DFT results

Formula, Symmetry, Theory, Result
Tc₂TiZr₂, No. 139, anisotropic Eliashberg theory in PBEsol, superconducting temperature by anisotropic Eliashberg theory 11.0 K
BiCa, No. 194, GGA-PBE, formation energy -0.78 eV/atom